HSE06+D3(BJ) run on NbS2F2 [P-1], at 1 GPa (remark: without LO-TO splitting) finished: top zone-centre optical mode = 617 cm^-1
SevenNet-l3i5 (machine-learned potential) run on TiNb5 [Cmmm], at 2.5 GPa (remark: without LO-TO splitting) finished: top zone-centre optical mode = 203 cm^-1
r2SCAN meta-GGA run on W3Al [Pm-3n] finished: lattice constant a = 4.977 angstrom, D_calc = 15.59 g/cm3, average nearest-neighbor distance ⟨dNN⟩ = 2.562 angstrom
GGA-PBEsol run on RaSrBr4 [R-3m], +1% isotropic strain within the (0001) plane finished: calculated minimum direct energy gap = 4.372 eV
GGA-PBEsol run on MgRuAgSi [F-43m] finished: elastic stiffness constant C44 = 45.98 GPa, Drude plasma energy ħω_p averaged over directions = 6.062 eV, ρ0λ averaged over transport directions = 9.164 10⁻¹⁶ Ω m², ν_VRH = 0.415, longitudinal sound speed in the polycrystalline material = 4.976 km/s, speed of sound (shear waves, polycrystal) = 1.901 km/s
r2SCAN meta-GGA run on Cs2Pb2I2Cl3Br [Amm2] finished: D_calc = 4.620 g/cm3, average nearest-neighbor distance ⟨dNN⟩ = 3.129 angstrom, lattice constant a = 6.383 angstrom, unit-cell edge length b = 11.39 angstrom, unit cell dimension c = 11.08 angstrom, average nearest-neighbor distance around Cl (CN = 2) = 2.879 angstrom
MS-PBEl run on LiVOsSn [F-43m] finished: volume per atom = 14.7 Å³/atom
rVV10 run on HfWMo2Se8 [C2] finished: calculated bandgap = 0.00 eV
DD-PBE0+SOC run on CsVOBr3Cl [P1], on the lattice of RbVOBr3Cl finished: calculated bandgap = 2.62 eV
r2SCAN meta-GGA run on RaAuSeF [P4/nmm], in the RaAuSF lattice finished: min. optical phonon freq. at Γ (imag. as negative) = -57.10 cm^-1
MACE-MPA-0 (machine-learned potential) run on CaMg2Zn3 [P4/mmm] finished: E_f = -0.15 eV atom⁻¹
TPSS run on Pb4HgSTe4 [R3m] (remark: doubtful: it includes the strain energy of another functional's geometry) finished: E_f = -0.19 eV atom⁻¹
r2SCAN meta-GGA run on Mg4Pt3AuGa2 [C2] finished: volume per atom = 17.7 Å³/atom
mBJ run on ZnIn2Se4 [P-42m] finished: conduction-band effective mass = 0.20 m0
HSE06+D3(BJ) run on In2Ga2Se3Te [Cm], under biaxial strain of +2% in the (100) plane, other dimensions fixed finished: min. optical phonon freq. at Γ (imag. as negative) = 45.08 cm^-1
r2SCAN meta-GGA run on La2Au4ZnCd3 [C222] finished: volume per atom = 22.8 Å³/atom
r2SCAN meta-GGA run on Cs2CdSe2 [Ibam] finished: highest zone-center phonon frequency of the computed cell = 186.0 cm^-1
r2SCAN meta-GGA run on BeGeN2 [I-42d], +0.8% biaxial strain in the (001) plane finished: volume per atom = 9.3 Å³/atom
HSE06 hybrid DFT run on CuIr3 [Cmmm], -2.4% uniaxial strain along [100] finished: volume per atom = 13.5 Å³/atom
r²SCAN+D3(BJ) run on TeAsCl [P3m1] finished: E_f = -0.40 eV atom⁻¹
GGA-PBEsol run on Ti3TaC2As2 [P3m1] finished: bulk modulus B0 = 195 GPa
rSCAN run on Pb3S2Br2 [C2/m] finished: volume per atom = 32.9 Å³/atom
PET-OMAD-S (machine-learned potential) run on Ag2HgGeS4 [I-42m], -3% biaxial strain in the (001) plane, other dimensions held finished: total energy per atom referenced to zero strain = 17.74 meV atom⁻¹, average in-plane stress (σxx + σyy)/2 (tensile > 0) = -4.531 GPa
OFR2 run on ZrTiGe2O8 [I-4] finished: volume per atom = 9.9 Å³/atom
r2SCAN meta-GGA run on Sc3AlN4 [R-3m], +2% isotropic strain within the (0001) plane finished: volume per atom = 11.0 Å³/atom
GFN1-xTB (tight binding) run on NbMoSSe3 [P3m1] (remark: doubtful: it relaxed to a cell whose proportions differ from the given one's by over 8%; without LO-TO splitting) finished: top zone-centre optical mode = 350 cm^-1
HSE06 hybrid DFT run on W3MoSe8 [P-6m2], under biaxial strain of +2.4% in the (0001) plane, other dimensions fixed finished: calculated minimum direct energy gap = 1.357 eV
DFT-LDA run on Rb3K3Te2SSe3 [R3] finished: volume per atom = 34.9 Å³/atom
r2SCAN meta-GGA run on PdAlO2 [P63/mmc], on the lattice of PdGaO2 finished: calculated bandgap = 0.00 eV
LDA (VWN) run on GaCl [C2/m], shear strain of +2.4% between the [100] and [010] directions finished: calculated bandgap = 0.36 eV
GGA-PBEsol run on Hf4Zr [I4/m], in the Sc4Zr lattice finished: (ρλ)_c = 8.328 10⁻¹⁶ Ω m²
DFT-LDA run on Sr3OS2 [P-3m1] (remark: doubtful: it includes the strain energy of another functional's geometry) finished: E_f = -2.46 eV atom⁻¹